Simulation summary

| Compound | Symmetry | System | Method | Remark | Result |
|---|---|---|---|---|---|
| amorphous phase of In-Ga-Zn-O with 1:3:2 cation stoichiometry | - | Zn atom (bonded to 4 O; 3.90 Å from the defect) at an O vacancy (charge +2; the missing O was bonded to 1 In, 1 Ga and 2 Zn; nearest metals In at 2.4 Å, Zn at 2.5 Å, Zn at 2.8 Å, Ga at 3.0 Å and Ga at 3.3 Å) | LAK on r2SCAN geometries | such values missed their lab check; a learned potential made the glass | quadrupole coupling C_Q of ⁶⁷Zn 23.3 MHz |
| C54 TiSi2 | Fddd | Mg on Ti's site | RPBE | not checked against measurements | lowest principal value of the elastic dipole (positive if it expands the crystal) 2.6 eV; middle principal value of the elastic dipole (positive if it expands the crystal) 4.7 eV; highest principal value of the elastic dipole (positive if it expands the crystal) 8.6 eV |